Compound  Space group  Theory  Magnetic moment [μB per atom]
Zr₂Rh₃Pd₃  Pmmm  r2SCAN meta-GGA  0.13